We ran HSE on intermetallic PdPt3Ni6 [Pm, no. 6] and found that its net spin moment is 0.8 μ_B/atom.

We ran r²SCAN on the (100) surface of InAl2P2Sb [Imm2] (12.3 Å film) and found that its ionization potential is 5.2 eV.

We ran r2SCAN+D3(BJ)-ATM on Na2HgBr4 (sodium mercury bromide) [Cmmm, no. 65] and found that its calculated largest energy gap near the Fermi level is 2.311 eV and its calculated energy separation between the highest filled and lowest empty states is 2.311 eV.

We ran r²SCAN on B2CS [I-42d, no. 122] and found that its ΔHf is -0.3 eV/atom.

When the (001) surface of FeCo4Ni7 [P-1] (12.0 Å film) is calculated with r2SCAN+rVV10, the near-Fermi-level density of states (DOS, window half-width ≈ 0.2 eV) is 0.843 states/eV per atom, the DOS spin polarization near EF is -66.60 % and the largest single-site spin moment (m_max) is 3.098 μB.

We ran r2SCAN+SOC on a (001)-oriented surface of intermetallic TaCu [P4/nmm, no. 129] (film 15.1 angstroms in thickness) (remark: doubtful: it includes the strain energy of another functional's geometry) and found that its specific surface energy is 3.4 J/m².

We ran HSE on a neutral Cu self-interstitial in intermetallic Au2AgCuIn2 [P-4m2, no. 115] (supercell size: 24 atoms) and found that its near-Fermi-level density of states (DOS, window half-width ≈ 0.4 eV) is 0.298 states/eV per atom.

We ran PBEsol+D3(BJ) on In2Al2GaP4As [Imm2, no. 44] and found that its directional harmonic mean hole mass ⟨1/mh*⟩⁻¹ is 0.327 m_e.

When neutral Al on the Au site (next to 4 Al and 8 Pd) in intermetallic Pd4Au3Al [I4/mmm, no. 139] (vs. pure elements, 32 atoms/cell) is calculated with HSE (remark: doubtful: it includes the strain energy of another functional's geometry), the E_form is -2.5 eV.

When a (001)-oriented surface of intermetallic SrLa5In6 [Immm, no. 71] (film 8.3 angstroms in thickness) is calculated with N12 (remark: doubtful: it includes the strain energy of another functional's geometry), the specific surface energy is 0.9 J/m².

When an As dopant on a S site (site 1 of 2) in Cu2CdGeS3Te [Cm, no. 8] (1 of 12 replaced) is calculated with PET-OMat-S (machine-learned potential), the energy of substitution is 1.1 eV.

We ran BEEF-vdW on InGaTe3 (indium gallium telluride) [Cmc21, no. 36] and found that its median photon energy of the optical transitions is 2.793 eV.

When a (101)-oriented surface of AgTlI2 (silver thallium iodide) [I4/mcm, no. 140] (film 11.1 angstroms in thickness) is calculated with GGA-PBEsol, the conduction band minimum below the vacuum level is 3.8 eV.

We ran MVS on a (100)-oriented surface of PtGeS [Pca21, no. 29] (film 5.9 angstroms in thickness) and found that its calculated energy gap is 1.6 eV.

We ran rVV10 on a neutral Ga vacancy defect (site 2 of 4) in In2Ga2SSe3 [P3m1, no. 156] (supercell size: 48 atoms) (remark: doubtful) and found that its total spin magnetic moment of the cell is 0.100 μB and its largest single-site spin moment (m_max) is 0.008 μB.

When Bi substituting for Sn (site 1 of 2) in Au4Hf2ZrSn4 [Fmm2] (1 in 12) is calculated with TM (remark: doubtful: it includes the strain energy of another functional's geometry), the energy of substitution is 1.0 eV.

When a neutral W vacancy defect (next to 2 Ta and 6 W) in intermetallic TaW8 [I4/mmm, no. 139] (27-atom cell, Ta-rich growth conditions) is calculated with optPBE-vdW (remark: doubtful: it includes the strain energy of another functional's geometry), the E_form is 3.3 eV.

We ran HSE06+D3 on a 2D form of Ca2PbBr6 (calcium lead bromide) [C2/m, no. 12] (1L) and found that its calculated energy gap is 4.5 eV.

We ran r2SCAN+D4 on Ca7Mg2N6 [C2/m] and found that its calculated largest energy gap near the Fermi level is 1.652 eV and its calculated energy separation between the highest filled and lowest empty states is 1.652 eV.

When intermetallic Ti2MoRu [P4/mmm, no. 123] is calculated with v2-sregTM, the near-Fermi-level density of states (DOS, window half-width ≈ 0.4 eV) is 0.874 states/eV per atom.

When a (010)-oriented surface of SrCuInSe3 (strontium copper indium selenide) [P21/m, no. 11] (film 10.1 angstroms in thickness) is calculated with r2SCAN+D3(BJ)-ATM, the calculated energy gap is 1.3 eV.

We ran LDA on a F dopant on an O site (site 4 of 8) in NbWV2O8 (niobium tungsten vanadium oxide) [Cm, no. 8] (1 of 24 replaced) and found that its near-Fermi-level density of states (DOS, window half-width ≈ 0.4 eV) is 0.456 states/eV per atom, its DOS spin polarization near EF is 64.58 %, its total spin magnetic moment of the cell is 14.95 μB and its largest single-site spin moment (m_max) is 2.044 μB.

When a neutral Pt vacancy defect (6-fold site) in MnPt3O6 (manganese platinum oxide) [Cmmm, no. 65] (supercell size: 30 atoms) is calculated with r2SCAN+rVV10 (remark: not the ground state; doubtful: the result may have an error that comes from the set-up or the analysis), the largest single-site spin moment (m_max) is 3.784 μB.

We ran LAK on the (001) surface of K2TlBr3 [Immm] (13.9 Å film) and found that its ionization potential is 5.3 eV.

When Sc3AsSe [P21/m, no. 11] is calculated with r²SCAN, the mean bond length at the Se site for 6-fold coordination is 2.700 Å.

When a Mg dopant on a Cu site in chalcopyrite CuGaTe2 [I-42d, no. 122] (biaxial ε∥ = +2% on (001), doping level 1/8) is calculated with SevenNet-l3i5 (machine-learned potential), the energy of substitution is -1.2 eV.

We ran GGA-PBEsol on neutral Sn on the Fe site in intermetallic FeCoSn4 [I422, no. 97] (supercell size: 24 atoms) and found that its near-Fermi-level density of states (DOS, window half-width ≈ 0.4 eV) is 0.604 states/eV per atom, its DOS spin polarization near EF is -3.88 % and its largest single-site spin moment (m_max) is 0.277 μB.

When a neutral S vacancy defect (site 2 of 3) in a sheet of Bi5SbS3Te6 (supercell size: 30 atoms) is calculated with r2SCAN+D3(BJ)-ATM (remark: doubtful: the cells may differ in a second way, such as a distortion that only some of them made, so their differences needn't come from the stated change), the ionization potential is 5.1 eV.

When a film with its surfaces parallel to the (110) planes of AgBr (silver bromide) (thickness ≈ 14 Å) is calculated with LDA, the ionization potential is 5.3 eV.

When a 2D form of MgMn2Cl6 (magnesium manganese chloride) [C2/m, no. 12] (1L) is calculated with PBEsol+DMFT (remark: not the ground state), the calculated energy gap is 5.7 eV.

When a film with its surfaces parallel to the (100) planes of intermetallic Ta3WMo2 (~9 Å thick, indexed on the ordered crystal's axes) is calculated with GGA-PBEsol, the cell parameter a is 4.461 Å, the b is 9.592 Å, the average nearest-neighbor distance ⟨dNN⟩ is 2.709 Å and the out-of-plane distance between the outermost atoms is 6.924 Å.

When an In dopant on a Sn site in CaMn2SnO6 (calcium manganese tin oxide) [R3, no. 146] (1 of 4 replaced) is calculated with r²SCAN, the total spin magnetic moment of the cell is 31 μB and the largest single-site spin moment (m_max) is 3.809 μB.